Simulation summary

Within DFT-r2SCAN, V_O–H complex near the a-HfO2/a-SiO2 interface (2.7 Å into the amorphous HfO2 from interface 1) (remark: one site in one model; shallow levels aren't counted; the passivant doesn't stay bonded at the defect; a nearby site is lower; a lower state of another sort isn't counted; includes a wider rearrangement of the stack) is found to have a stable defect charge at EF − EV = 0, with EV that of a-HfO2 of 3 e and an equilibrium charge state at EF = EC in a-HfO2 of -1 e.
interstitial H near the interface of amorphous HfO2 on amorphous Al2O3 (1.9 Å into the amorphous Al2O3 from interface 1, bonded to 1 O at charge +1, bonded to 2 Al at charge -1) was studied in TASK (remark: one site in one model; shallow levels aren't counted), where its stable defect charge at EF − EV = 0, with EV that of a-HfO2 equals 1 e and its equilibrium charge state at EF = EC in a-HfO2 equals -1 e.